{"compound": "Rb2LiAgTe2", "space_group": "P-4m2", "method": "PBE", "heat of formation [eV atom⁻¹]": -0.8}
{"compound": "EuCo2Ga3", "space_group": "Cmcm, orthorhombic", "method": "PBE", "heat of formation [eV atom⁻¹]": -0.4}
{"compound": "Na2Fe2O5", "space_group": "P4/nmm, tetragonal", "method": "r2SCAN", "largest atomic magnetic moment [μB]": 3.47, "saturation magnetic polarisation Js [T]": 0.00, "energy of the lowest non-ferromagnetic order relative to the ferromagnetic state [meV per magnetic atom]": -187}
{"compound": "RbCuFeF6", "space_group": "P1, triclinic", "method": "r2SCAN", "heat of formation [eV atom⁻¹]": -2.5}
{"compound": "LiCaAgC4", "space_group": "P1, triclinic", "method": "r2SCAN", "magnetic moment per atom [μB/atom]": 0.0}
{"compound": "Ta2Nb3Si3B", "space_group": "P63/mcm", "method": "PBE", "cell volume per atom [Å3/atom]": 15}
{"compound": "EuTiO3Cl", "space_group": "C2/m, monoclinic", "method": "PBEsol", "PBEsol band gap excluding f states (at the Hubbard-I valence) [eV]": 3.3}
{"compound": "ReMn3", "space_group": "Pm-3n, cubic", "method": "PBE", "bulk modulus B0 [GPa]": 203}
{"compound": "Ni2Be3Al", "space_group": "P6/mmm", "method": "r2SCAN", "magnetic moment per atom [μB/atom]": 0.0}
{"compound": "K3Gd2Cu2Mo4O20", "space_group": "P1", "method": "r2SCAN", "heat of formation [eV atom⁻¹]": -2.2}
{"compound": "MoBr2Cl", "space_group": "Cmc21, orthorhombic", "method": "r2SCAN+rVV10", "heat of formation [eV atom⁻¹]": -0.9}
{"compound": "LiCdPO4", "space_group": "Pna21, orthorhombic", "method": "r2SCAN", "calculated energy gap [eV]": 4.1}